First-principles data

the aqueous cleavage of the Si-N bond of Si(CH3)2(NH2)-NHSiH3 (a cluster model of SiCN) by water, 3 further explicit waters, in pure water, associative path
functional: PBE0-D3(BJ)/SMD//B3LYP-D4
remark: this method missed its lab check; no saddle was found, so a constrained structure stands in for it
Gibbs energy of the first transition state relative to the separated reactants (Si-O forms, 25 °C): 79.5 kJ/mol

wet chemical oxidation of the In-P bond in InP (cluster model In(OH)2(H2O)-PH2) by aqueous Cl2, reactants plus 3 explicit H2O, etchant conc. 1 M, multistep oxidative route
functional: ωB97M-V/SMD//B3LYP-D4
remark: this method missed its lab check; no saddle was found, so a constrained structure stands in for it; includes the metal's uptake of water; the metal may hold too few waters
Gibbs energy of the first transition state relative to the separated reactants (P-Cl forms and Cl-Cl breaks, 25 °C): -3.3 kJ/mol

GeH(OH)2-GeH3 germanium cluster model with its Ge-Ge bond oxidized by H2O2 and NH3 in aqueous solution, 3 extra waters included explicitly, relative to the preassociated etchant at 1 M, multistep oxidation path
functional: PBE0-D3(BJ)/SMD//B3LYP-D4
remark: this method missed its lab check; in ωB97M-V/SMD it lies below a neighboring minimum, so is no barrier from that side
Gibbs energy of the first transition state relative to the separated reactants (Ge-O forms and H transfer, 25 °C): 36.7 kJ/mol

silicon–hydrogen bond cleavage by the NH2O⁻ ion in water for silicon modeled as a Si(SiH3)F2-H cluster, 1 M etchant, 3 more waters treated explicitly, associative channel
functional: ωB97M-V/SMD//B3LYP-D4
remark: this method missed its lab check; in ωB97M-V/SMD it lies below a neighboring minimum, so is no barrier from that side
Gibbs energy of the first transition state relative to the separated reactants (Si-O forms and H transfer, 25 °C): 20.4 kJ/mol

breaking of the silicon-silicon bond in Si(SiH3)F2-SiH3 (a molecular model of silicon) by the F⁻ ion in water, 1 M etchant, 4 more waters treated explicitly, associative channel
functional: PBE0-D3(BJ)/SMD//B3LYP-D4
remark: this method missed its lab check; no saddle was found, so a constrained structure stands in for it
Gibbs energy of the first transition state relative to the separated reactants (Si-F forms, 25 °C): 34.7 kJ/mol
Gibbs energy of the second transition state relative to the separated reactants (Si-Si breaks, 25 °C): 56.5 kJ/mol

the aqueous cleavage of the Si-N bond of Si(OH)3-NHSi(OH)3 (a cluster model of silicon nitride) by HF with H3PO4, 3 further explicit waters, etchant at 1 mol/L, its parts already together, associative path
functional: LC-ωPBE-D3(BJ)/SMD//B3LYP-D4
remark: this method missed its lab check; in ωB97M-V/SMD it lies below a neighboring minimum, so is no barrier from that side
Gibbs energy of the first transition state relative to the separated reactants (Si-F forms and 2 H transfers, 25 °C): 28.5 kJ/mol

the aqueous oxidation of the Ge-Sn bond of GeF3-SnH3 (a cluster model of GeSn) by HO2⁻, 3 further explicit waters, etchant at 1 mol/L, multistep oxidation
functional: r2SCAN-D4/SMD//B3LYP-D4
remark: this method missed its lab check; no saddle was found, so a constrained structure stands in for it; in ωB97M-V/SMD it lies below a neighboring minimum, so is no barrier from that side
Gibbs energy of the first transition state relative to the separated reactants (Ge-O forms, 25 °C): 55.2 kJ/mol

the aqueous cleavage of the Si-O bond of Si(CH2CH2CF3)(OH)2-OSiH3 (a cluster model of a low-k film or a silane's monolayer) by water (helped by H3PO4), 3 further explicit waters, etchant at 1 mol/L, associative path
functional: ωB97M-V/C-PCM//B3LYP-D4
remark: this method missed its lab check; in ωB97M-V/SMD it lies below a neighboring minimum, so is no barrier from that side
Gibbs energy of the first transition state relative to the separated reactants (Si-O forms, 25 °C): 75.2 kJ/mol
Gibbs energy of the second transition state relative to the separated reactants (H transfer, 25 °C): 91.7 kJ/mol

attack by H2PO4⁻(aq) on the SiON model cluster Si(OSiH3)2(NH2)-NHSiH3 with rupture of the Si–N bond, 1 M etchant, 3 more waters treated explicitly, associative channel
functional: ωB97M-V/C-PCM//B3LYP-D4
remark: this method missed its lab check; no saddle was found, so a constrained structure stands in for it
Gibbs energy of the first transition state relative to the separated reactants (Si-O forms, 25 °C): 45.4 kJ/mol

the aqueous oxidation of the Ge-Ge bond of Ge(GeH3)2(OH)-GeH3 (a cluster model of germanium) by peracetic acid with HF, 3 further explicit waters, etchant at 1 mol/L, its parts already together, multistep oxidation
functional: ωB97M-V/C-PCM//B3LYP-D4
remark: this method missed its lab check; no saddle was found, so a constrained structure stands in for it
Gibbs energy of the first transition state relative to the separated reactants (Ge-O forms and H transfer, 25 °C): 72.6 kJ/mol

aqueous cleavage of the Ge-O bond of GeH2(GeH3)-OH (a cluster model of germanium) by water, +3 explicit H2O, pure H2O, associative
functional: ωB97M-V/SMD//B3LYP-D4
remark: this method missed its lab check; in ωB97M-V/SMD it lies below a neighboring minimum, so is no barrier from that side
Gibbs energy of the first transition state relative to the separated reactants (Ge-O forms and 2 H transfers, 25 °C): 97.9 kJ/mol
Gibbs energy of the second transition state relative to the separated reactants (Ge-O breaks and 2 H transfers, 25 °C): 98.9 kJ/mol

the aqueous cleavage of the Si-H bond of SiH-H on an edge of a ten-atom cage cut from silicon and capped with H, as on a (100) face (a cluster model of silicon) by NH2O⁻, 3 further explicit waters, etchant at 1 mol/L, associative path
functional: ωB97M-V/SMD//B3LYP-D4
remark: this method missed its lab check; in ωB97M-V/SMD it lies below a neighboring minimum, so is no barrier from that side
Gibbs energy of the first transition state relative to the separated reactants (Si-O forms, 25 °C): 22.2 kJ/mol